We ran rev-vdW-DF2 on H(ads) on Ir(111) predosed with I to 6.8 atoms per nm² (1.03 nm² cell) and found that its net Bader charge on the adsorbate is -0.06 e, its work function change on adsorption is 0.02 eV and its highest harmonic wavenumber of the adsorbate is 1441 cm-1. We ran HSE06 on r²SCAN geometries on an O atom (bonded to 1 Ga and 2 Zn; to 1 Ga and 3 Zn without the defect; 2.81 Å from the defect) at an O vacancy holding two H (charge 0; as two H on metals; the missing O was bonded to 3 In and 1 Zn; nearest metals In at 2.1 Å, In at 2.3 Å, Zn at 2.3 Å, In at 2.4 Å and Zn at 2.9 Å) in InGaZnO4 in the amorphous phase (remark: such values missed their lab check; a learned potential made the glass; includes a lasting rearrangement of the glass) and found that its quadrupole coupling C_Q of ¹⁷O is 4.33 MHz. When an O atom (bonded to 3 Ti at 2.17 to 2.27 Å and 2 Zr at 2.18 to 2.43 Å; 3.3 Å from the defect's centre; 1.4 Å outside the electrode's outer plane that the polarization points away from) at Cl on O's site (1.6 Å into the orthorhombic Hf0.5Zr0.5O2 from the electrode's outer plane that the polarization points away from) in a stack of orthorhombic Hf0.5Zr0.5O2 between TiN(111) electrodes with 5.6 more O per nm² is calculated with PBEsol ΔSCF on r²SCAN geometries (remark: atoms' shifts narrowly missed their lab check; one small model of the interface; the oxide has a head-to-head domain wall; the shift's zero is unsure by a few tenths of an eV), the core-level O 1s binding-energy shift (relative to the mean line 3 to 5.5 Å from the metal in the orthorhombic Hf0.5Zr0.5O2 without the defect) is -0.13 eV, the initial-state part of the O 1s shift (relative to the mean line 3 to 5.5 Å from the metal in the orthorhombic Hf0.5Zr0.5O2 without the defect) is 0.42 eV and the final-state (screening) part of the O 1s shift (relative to the mean line 3 to 5.5 Å from the metal in the orthorhombic Hf0.5Zr0.5O2 without the defect) is -0.55 eV. When polar orthorhombic (Pca21) HfO2 with La on 12.5% of the cation sites and F on 6.25% of the anion sites (stress-free, one quasi-random Hf28La4O60F4 cell, uniform polarization reversal with oxygen crossing the cation planes, through Pbcm) is calculated with PBEsol (remark: the same calculation in r2SCAN+rVV10 missed its lab check; real films switch at far lower fields), the intrinsic coercive field from the path's steepest slope (forward) is 17.3 MV/cm and the intrinsic coercive field from the path's steepest slope (backward) is 15.7 MV/cm. We ran HSE06 on the Ga self-interstitial (Ga_{i}) in zinc blende gallium(III) phosphide in F-43m (charge 0, spin 1/2, about Cs symmetry, nucleus: P with 4 Ga at 2.33 to 2.36 Å, 5.16 Å from the atom with the most spin) (remark: this charge is never the stable one; the state is in doubt) and found that its net spin on the atom (in its Voronoi cell) is 0.013 electrons, its net s spin on the atom (in its PAW sphere) is 0.003 electrons and its net p spin on the atom (in its PAW sphere) is 0.006 electrons. We ran r²SCAN+rVV10 on Br-covered Ge(100) at 7.8 Br atoms/nm², starting from the clean p(2×2) buckled-dimer surface (1.28 nm² cell) (remark: a rebuilt layer, which a real surface needn't reach) and found that its mean Bader charge before the modification (surface Ge bonded to 1 Br of the added atoms) is 0.05 e, its mean Bader charge after the modification (surface Ge bonded to 1 Br of the added atoms) is 0.41 e, its mean length of the intact back bonds to Ge before the modification (surface Ge bonded to 1 Br of the added atoms) is 2.503 Å and its mean length of the intact back bonds to Ge after the modification (surface Ge bonded to 1 Br of the added atoms) is 2.491 Å. When the second transition state of In-Sb bond breaking during aqueous etching of InSb with H3PO4 (modeled by the In(OH)2(H2O)-SbH2 cluster) (3 further explicit waters, etchant at 1 mol/L, a path on which the metal first binds the new group; at this point: 2 H transfers) is calculated with ωB97M-V/SMD//B3LYP-D4, the In-Sb Wiberg bond order (bond to the leaving group) is 0.80, the intrinsic atomic orbital charge on the central In is 1.34 e and the intrinsic atomic orbital charge on the leaving Sb is 0.42 e. When the hop of a single Rh impurity into an adjacent Cu vacancy in copper in Fm-3m (2.53 Å jump with fractional vector 0, 0.5, 0.5) is calculated with PBEsol (remark: not checked against measurements), the energy barrier is 1.11 eV. When an O atom (bonded to 1 In, 2 Ga and 1 Zn; 3.79 Å from the defect) at interstitial H (charge -1; as a hydroxyl; nearest metals Zn at 2.5 Å, Zn at 2.5 Å, Zn at 2.5 Å, Ga at 3.2 Å and Ga at 3.2 Å) in amorphous In-Ga-Zn-O (In:Ga:Zn = 1:2:1) is calculated with HSE06 on r²SCAN geometries (remark: such values missed their lab check; a learned potential made the glass; metals trap two of the electrons, and in HSE06 such forms are almost never as stable as charge +1; includes a lasting rearrangement of the glass), the quadrupole coupling C_Q of ¹⁷O is 2.14 MHz. When the complex formed by a B-on-Ga substitution and a Ga vacancy (B_{Ga}–V_{Ga}) in wurtzite gallium(III) nitride (net spin 1 μB at charge -2 and 0 μB at charge -3) is calculated with r2SCAN (remark: such barriers missed their lab check, and real ones can be far lower), the classical capture barrier from the configuration-coordinate curves (electron capture at charge -2) is 0.00 eV, the Marcus capture barrier (electron capture at charge -2) is 0.01 eV and the Marcus capture barrier (hole capture at charge -3) is 0.85 eV. When a surface O atom (bonded to 3 Zr, and to Si of the adsorbate; 0.2 Å below the adsorbate-free surface's top heavy atom) beside reacted Si2Cl6 (split into Cl4Si2 (on O and Zr) and 2 × Cl (on Zr)) on pristine (-111) facet of m-ZrO2 (coverage 0.75 per nm²) is calculated with HSE06 ΔSCF on r²SCAN+rVV10 geometries (remark: its lab check passed, but had no case like this; other products may be lower), the core-level O 1s binding energy (from the vacuum level of the adsorbate-free surface, calibrated to one measured line) is 537.13 eV and the core-level O 1s binding-energy shift (relative to the substrate's own line) is 1.95 eV. We ran r²SCAN-D4//ωB97X-D3(BJ) on gaseous Nb(NtBu) (name: (tert-butylimido)niobium) (remark: the doublet is spin-contaminated, so the true gap may differ much) and found that its electronic energy of the doublet relative to the quartet is 0.30 eV. When GaMe3 adsorbed on Si(100)-(2×1), with one Cl on each dimer atom (coverage 0.85 per nm², reacted: split into GaC2H6Cl (with Cl from the surface, unbound) and CH3 (on Si), 1 Ga-C bond opened) is calculated with RPBE-D3//r²SCAN+rVV10 (remark: not checked against measurements; other products may be lower), the reactive adsorption energy from the gas (negative if exothermic) is -1.08 eV. We ran r²SCAN+rVV10 on the reaction Si-H + HF → Si-F + H2 of one molecule with one Si-H bond in amorphous SiCN:H with a hydrogen content of 21 at.% (simulation cell Si46N32C26H28) (at one 1.49 Å bond picked as typical, with the attacked Si bonded to H at 1.49, N at 1.80, C at 1.88 and C at 1.96 Å, and the leaving H to 1 Si, in the product) (remark: the glass is a bond-switching model) and found that its Bader charge of the attacked Si is 2.94 e and its Bader charge of the molecule's F is -0.88 e. We ran LDA on wurtzite AlN with B on 12.5% of the cation sites and Y on 12.5% of the cation sites (stress-free, one quasi-random Al36B6Y6N48 cell, uniform polarization reversal through the layered hexagonal structure) and found that its spontaneous polarization (half the charge switched along c) is 130.3 μC/cm². We ran r²SCAN ΔSCF on r²SCAN+rVV10 geometries on a surface Al atom (bonded to 5 O, and to N of the adsorbate; 1.9 Å below the adsorbate-free surface's top heavy atom) beside intact adsorbed 1,2,4-triazole on amorphous Al2O3 with 7.2 OH per nm² (coverage 0.90 per nm²) (remark: one small patch, and a learned potential made the glass; the surface is metastable, as it has a lower form) and found that its core-level Al 2p3/2 binding-energy shift (relative to the substrate's own line) is 0.50 eV, its initial-state part of the Al 2p3/2 shift (relative to the substrate's own line) is 0.42 eV and its final-state (screening) part of the Al 2p3/2 shift (relative to the substrate's own line) is 0.08 eV.